- hexagonal Cu₃Sn (P6₃/mmc, #194): DFT-r2SCAN L* 84, color coordinate a* -2, b* 1, colour coordinate C* (CIELAB) 3
- rhombohedral Ti₂SnN (R3m, #160): DFT-r2SCAN L* 76, color coordinate a* 0.00, b* 2, colour coordinate C* (CIELAB) 2
- tetragonal ScPtAl₅ (P4/mmm, #123): DFT-r2SCAN L* 80, color coordinate a* -4, b* 1, colour coordinate C* (CIELAB) 4
- tetragonal Ca₃NbPd₁₂ (P4/mmm, #123): DFT-r2SCAN L* 78, color coordinate a* 4, b* 5, colour coordinate C* (CIELAB) 6
- tetragonal LuAg₂ (I4/mmm, #139): DFT-r2SCAN L* 73, color coordinate a* 0.00, b* -3, colour coordinate C* (CIELAB) 3
- monoclinic Sr₃Ag₂Sn₄ (C2/m, #12): DFT-r2SCAN L* 74, color coordinate a* -5, b* -6, colour coordinate C* (CIELAB) 8
- tetragonal La₂NiZn₇ (P-4m2, #115): DFT-r2SCAN L* 81, color coordinate a* 0.00, b* 0.00, colour coordinate C* (CIELAB) 1
- orthorhombic Ag₅Sb (Amm2, #38): DFT-r2SCAN L* 88, color coordinate a* 0.00, b* 5, colour coordinate C* (CIELAB) 5
- Mg2Au4ZnAl (R-3m): DFT-r2SCAN L* 92, color coordinate a* -3, b* -2, colour coordinate C* (CIELAB) 4
- β1-NiZn (P4/mmm): DFT-r2SCAN L* 80, color coordinate a* 0.00, b* 13, colour coordinate C* (CIELAB) 13
- tetragonal ZrTe₄ (P4/mcc, #124): r²SCAN+rVV10 L* 71, color coordinate a* -2, b* -3, colour coordinate C* (CIELAB) 4
- orthorhombic SrNi₂P₄ (Fddd, #70): DFT-r2SCAN L* 70, color coordinate a* -1, b* 0.00, colour coordinate C* (CIELAB) 1
- La2Pt4CuAl3 (P-4m2): DFT-r2SCAN L* 77, color coordinate a* 6, b* 0.00, colour coordinate C* (CIELAB) 6
- monoclinic BaPdPtBi₂ (P2₁/m, #11): r²SCAN+rVV10 L* 70, color coordinate a* 10, b* 5, colour coordinate C* (CIELAB) 11
- rhombohedral InZrTe₂ (R3m, #160): r²SCAN+rVV10 L* 65, color coordinate a* 5, b* -3, colour coordinate C* (CIELAB) 6
- Mn2Rh (Cmcm): DFT-r2SCAN L* 81, color coordinate a* 2, b* 1, colour coordinate C* (CIELAB) 3
- orthorhombic La₂Ga₃ (Cmcm, #63): DFT-r2SCAN L* 76, color coordinate a* -2, b* 3, colour coordinate C* (CIELAB) 4
- MgRhIn3 (Cmcm): DFT-r2SCAN L* 84, color coordinate a* 2, b* 1, colour coordinate C* (CIELAB) 2
- Mg3SnN (Pm-3m): DFT-r2SCAN L* 58, color coordinate a* -4, b* -9, colour coordinate C* (CIELAB) 10
- triclinic PdNF (P-1, #2): r²SCAN+rVV10 L* 53, color coordinate a* 7, b* -9, colour coordinate C* (CIELAB) 12
- rhombohedral Ca₄Te₃ (R-3m, #166): r²SCAN+rVV10 L* 55, color coordinate a* -7, b* 8, colour coordinate C* (CIELAB) 11
- CuAg4Ga7 (P-3m1): DFT-r2SCAN L* 92, color coordinate a* 0.00, b* 0.00, colour coordinate C* (CIELAB) 0.00
- Y2Pt4AuSi3 (P-4m2): DFT-r2SCAN L* 72, color coordinate a* 8, b* 9, colour coordinate C* (CIELAB) 12
- AgNb2Te4 (Pm): r²SCAN+rVV10 L* 67, color coordinate a* -1, b* -5, colour coordinate C* (CIELAB) 5